Formula  Symmetry  Method  Formation energy per atom [eV atom⁻¹]
NiMn28  I-43m  r2SCAN  0.1